| Compound | Symmetry | System | Method | Remark | Result |
|---|---|---|---|---|---|
| isolated H⁰–Cd⁰ atom pair | - | lowest electronic state found, relative to the separate atoms | scalar-relativistic PBE0 | not checked against measurements | interaction energy (0.05 Å apart) 9011.4 eV; interaction energy (0.07 Å apart) 5628.5 eV; interaction energy (0.1 Å apart) 3274.2 eV; interaction energy (0.125 Å apart) 2262.1 eV; interaction energy (0.15 Å apart) 1643.7 eV; interaction energy (0.2 Å apart) 971.8 eV |
| YPd | Cmcm | - | r2SCAN + SOC | not checked against measurements | product ρλ of resistivity and mean free path (constant mean free path, along a) 12.2 ×10⁻¹⁶ Ω m²; product ρλ of resistivity and mean free path (constant mean free path, along b) 22.8 ×10⁻¹⁶ Ω m²; product ρλ of resistivity and mean free path (constant mean free path, along c) 8.89 ×10⁻¹⁶ Ω m²; product ρλ of resistivity and mean free path (constant mean free path, averaged over directions) 12.6 ×10⁻¹⁶ Ω m² |
| wurtzite AlN | P63mc | N on Al's site, net spin 1 μB at charge -3 and 0 μB at charge -4, in a metastable form at charge -3 | r2SCAN | an unsure charge correction; one vibration describes it poorly; such barriers missed their lab check, and real ones can be far lower | classical capture barrier from the configuration-coordinate curves (electron capture at charge -3) 0.36 eV; Marcus capture barrier (electron capture at charge -3) 0.17 eV; Marcus capture barrier (hole capture at charge -4) 2.11 eV |
| the gas-phase dissociation GeCl2(OEt) → GeCl2 + OEt | - | - | B2GP-PLYP-D3(BJ)//ωB97X-D3(BJ) | not checked against measurements; a structure keeps a stray imaginary mode | bond dissociation energy at 0 K 1.77 eV |
| gaseous RuCp(allyl)(CO) | - | name: (allyl)(carbonyl)(cyclopentadienyl)ruthenium | ωB97M-V//ωB97X-D3(BJ) | not checked against measurements | vertical ionization energy 7.71 eV; adiabatic ionization energy 7.16 eV |
| loss of one Br atom from adsorbed SiH2Br2 to the surface, forming SiH2Br* and Br*, on Si-terminated TaSi2(10-12) | - | - | RPBE//rev-vdW-DF2 | not checked against measurements | reaction energy (each species adsorbed separately) -0.66 eV |
| GaN | - | Hf at the Ga position (Hf_Ga), charge +1, no free-carrier scattering, 1e20 defects/cm³ | PBEsol (partly with r2SCAN force constants) + T-matrix and Boltzmann transport | the same calculation in r2SCAN missed its lab check on dopants that give free carriers; the defect's scattering is probably a little low; from a small supercell, whose images affect the defect strongly | lattice thermal conductivity at 300 K (perpendicular to c) 102 W/(m K); lattice thermal conductivity at 300 K (along c) 97.3 W/(m K) |
| the gas-phase ion-pair formation e⁻ + CdS → Cd⁺ + S⁻ + e⁻ | - | - | ωB97M-V//ωB97X-D3(BJ) | not checked against measurements | thermochemical threshold energy at 0 K 7.72 eV |